Calculated properties

Interstitial C next to interstitial O in 4H-SiC (space group P63mc) (4H polytype, charge -1, spin 1/2, about Cs symmetry) was studied in r2SCAN on HSE06 geometries, where its total spin population on the C atoms equals 0.82 electrons, its total spin population on the O atoms equals 0.00 electrons and its total spin population on the Si atoms equals 0.18 electrons.
Within DFT-HSE06, C on O's site next to a vacancy of O in HfO2 (space group Pca21) (charge -1, spin 1/2, on the O site with 3 Hf at a mean 2.10 Å and the O site with 4 Hf at a mean 2.18 Å, about C1 symmetry) (remark: this charge is never the stable one; the electron may be partly the host's own) is found to have a total spin population on the C atoms of 0.07 electrons, a total spin population on the Hf atoms of 0.63 electrons and a total spin population on the O atoms of 0.30 electrons.
Within DFT-HSE06, a C dopant on a Si site next to Cu at an interstitial site (C_Si–Cu_i) in alpha-quartz silica (space group P3221) (spin-1/2 center with charge +2 and roughly C1 symmetry) is found to have a total spin population on the C atoms of 0.00 electrons, a total spin population on the Cu atoms of 0.75 electrons, a total spin population on the O atoms of 0.25 electrons and a total spin population on the Si atoms of 0.00 electrons.
Within PBEsol on HSE06 geometries, Mg on a lattice site (Mg_C) in carbon (space group Fd-3m) (S = 1/2 center, net charge -1, symmetry ~C3v) (remark: not a gapped ground state in this method) is found to have a total spin population on the C atoms of 0.93 electrons and a total spin population on the Mg atoms of 0.07 electrons.